Calculations on ZrAgZnC2 (space group I-4m2) (-1.6% biaxial strain in the (001) plane) with DFT-r2SCAN yield an electronic density of states near the Fermi level (within about 0.2 eV) of 0.409 states/eV per atom, an energy relative to the unstrained structure of 6.188 meV atom⁻¹ and a mean biaxial stress (tension positive) of -3.369 GPa.
With DFT-PBEsol, we obtain for tetragonal ZrCuSi2 (space group P4/nmm, no. 129) an electronic density of states near the Fermi level (within about 0.2 eV) of 0.404 states/eV per atom.
With r2SCAN+rVV10, we obtain for rhombohedral Ta3W2C5 (space group R-3m, no. 166) (at 6 GPa) (remark: doubtful) an electronic density of states near the Fermi level (within about 0.2 eV) of 0.307 states/eV per atom.
Calculations on dhcp Al (space group P63/mmc, no. 194) (at 3 GPa) with DFT-r2SCAN yield an electronic density of states near the Fermi level (within about 0.2 eV) of 0.355 states/eV per atom and a Fermi velocity averaged over the Fermi surface of 13.60 10⁵ m/s.
Calculations on hexagonal MoTiSe4 (space group P-6m2, no. 187) with PBE+D3(BJ) yield an electronic density of states near the Fermi level (within about 0.2 eV) of 0.227 states/eV per atom.
Calculations on beta-brass (CuZn) (space group Pm-3m, no. 221) with rVV10 yield an electronic density of states near the Fermi level (within about 0.2 eV) of 0.254 states/eV per atom and a Fermi velocity averaged over the Fermi surface of 12.83 10⁵ m/s.
With DFT-PBE, we obtain for monoclinic In3Ag5 (space group Pm, no. 6) an electronic density of states near the Fermi level (within about 0.2 eV) of 0.287 states/eV per atom.
With PBE+D3(BJ), we obtain for hexagonal WZrS4 (space group P-6m2, no. 187) (+1.5% biaxial strain in the (0001) plane) (remark: doubtful: the k-mesh, or the interpolation on it, may be too coarse) an electronic density of states near the Fermi level (within about 0.2 eV) of 0.191 states/eV per atom.
With vdW-DF2, we obtain for orthorhombic NiAuSn8 (space group C222, no. 21) (+3% uniaxial strain along [001]) an electronic density of states near the Fermi level (within about 0.2 eV) of 0.430 states/eV per atom.
Calculations on tetragonal SmCo2Ge2 (space group I4/mmm, no. 139) (-2.4% biaxial strain in the (001) plane) with DFT-r2SCAN (remark: doubtful: the cells may be in different spin or electronic states, so their differences needn't come from the stated change) yield an electronic density of states near the Fermi level (within about 0.2 eV) of 1.153 states/eV per atom, a degree of spin polarisation around E_F of 65.53 % and a maximum atom-resolved spin moment of 5.297 μ_B.
Calculations on monoclinic W2MoSi6 (space group C2/m, no. 12) (-3% biaxial strain in the (001) plane) with DFT-PBEsol yield an electronic density of states near the Fermi level (within about 0.2 eV) of 0.098 states/eV per atom.
With r2SCAN+D3(BJ), we obtain for trigonal TaZrS3Te (space group P3m1, no. 156) (at 0.5 GPa) an electronic density of states near the Fermi level (within about 0.2 eV) of 0.525 states/eV per atom.
Calculations on cubic Ti (space group Im-3m, no. 229) with DFT-PBE yield an electronic density of states near the Fermi level (within about 0.2 eV) of 2.318 states/eV per atom and a Fermi velocity averaged over the Fermi surface of 2.946 10⁵ m/s.
With BLYP, we obtain for cubic ThPb (space group Pm-3m, no. 221) an electronic density of states near the Fermi level (within about 0.2 eV) of 1.942 states/eV per atom and a ΔE (vs. I41/amd phase) of 74.05 meV atom⁻¹.
Calculations on Ti2C (space group R-3m) with SCAN yield an electronic density of states near the Fermi level (within about 0.2 eV) of 0.610 states/eV per atom and a Fermi velocity averaged over the Fermi surface of 3.059 10⁵ m/s.
Calculations on rhombohedral TaMoSiN (space group R3m, no. 160) (at 1.5 GPa) with DFT-PBE yield an electronic density of states near the Fermi level (within about 0.2 eV) of 0.518 states/eV per atom and a Fermi velocity averaged over the Fermi surface of 3.802 10⁵ m/s.
Calculations on a nanosheet of ordered Hf0.5Ti0.5SSe with PW91 (remark: doubtful) yield an electronic density of states near the Fermi level (within about 0.2 eV) of 0.116 states/eV per atom.
Calculations on Ge3C (space group P3m1) (+4.5% shear strain between [1-100] and [0001]) with GFN1-xTB (tight binding) yield an electronic density of states near the Fermi level (within about 0.2 eV) of 0.114 states/eV per atom, an energy relative to the unstrained structure of 4.322 meV atom⁻¹ and a shear component of the stress tensor of 1.646 GPa.
Calculations on monoclinic PtPd2NiSi4 (space group Pm, no. 6) (+1% biaxial strain in the (001) plane) with DFT-r2SCAN yield an electronic density of states near the Fermi level (within about 0.2 eV) of 0.239 states/eV per atom.
With AM05, we obtain for hexagonal CoP (space group P63/mmc, no. 194) an electronic density of states near the Fermi level (within about 0.2 eV) of 0.545 states/eV per atom and a Fermi velocity averaged over the Fermi surface of 5.143 10⁵ m/s.
With revTPSS, we obtain for rhombohedral ordered Si0.5Ge0.25Sn0.25 (space group R3m, no. 160) an electronic density of states near the Fermi level (within about 0.2 eV) of 0.061 states/eV per atom.
With DFT-r2SCAN, we obtain for tetragonal Ta2Nb2CN3 (space group P4/mmm, no. 123) (at 2 GPa) an electronic density of states near the Fermi level (within about 0.2 eV) of 0.451 states/eV per atom.
Calculations on trigonal TaMo2N3 (space group P-3m1, no. 164) (at 9 GPa) with DFT-PBEsol yield an electronic density of states near the Fermi level (within about 0.2 eV) of 0.540 states/eV per atom.
Calculations on NaTl-type LiCd (space group Fd-3m) with DFT-PBE yield an electronic density of states near the Fermi level (within about 0.2 eV) of 0.338 states/eV per atom and a Fermi velocity averaged over the Fermi surface of 10.15 10⁵ m/s.